When α-Al4C4Si (ε_[1-100] = +1%, uniaxial) is calculated with PBE0, the lowest q = 0 optical phonon frequency ν_opt (minus sign if imaginary) is 84.61 cm^-1.